{"formula": "the second intermediate in the aqueous cleavage of the Si-N bond of SiF3-NHSiH3 (a cluster model of silicon nitride) by HCl", "case": "3 further explicit waters, etchant at 1 mol/L, its parts already together, associative path; at this point: adduct", "xc": "B3LYP-D4/C-PCM", "internuclear distance of the scissile Si–N bond to the leaving group [Å]": 1.940, "silicon–oxygen distance in the new bond [Å]": 1.668, "new bond–leaving group bond angle [degrees]": 88}
{"formula": "the first transition state in the aqueous cleavage of the Si-N bond of Si(OH)3-N(SiH3)2 (a cluster model of silicon nitride) by OH⁻", "case": "3 further explicit waters, etchant at 1 mol/L, associative path; at this point: Si-O forms and H transfer", "xc": "B3LYP-D4/C-PCM", "internuclear distance of the scissile Si–N bond to the leaving group [Å]": 1.736, "imag. freq. (abs. value) [cm-1]": 176, "Si-O distance (forming bond) [Å]": 2.421, "∠(forming bond, bond to LG) [degrees]": 85}